DFT results

Within scalar-relativistic MP2, an isolated neutral F–Cu atom pair (lowest electronic state found, relative to the separate atoms) (remark: not checked against measurements) is found to have an interaction energy (1 Å apart) of 30.06 eV, an interaction energy (1.1 Å apart) of 15.26 eV, an interaction energy (1.2 Å apart) of 6.131 eV, an interaction energy (1.3 Å apart) of 0.696 eV, an interaction energy (1.4 Å apart) of -2.267 eV and an interaction energy (1.5 Å apart) of -3.730 eV.